Computed values

- LaSiF₇ (space group P2₁/c, #14): hybrid DFT (HSE06) calculated minimum direct band gap 9.89 eV, calculated band gap in the presence of spin-orbit coupling 9.80 eV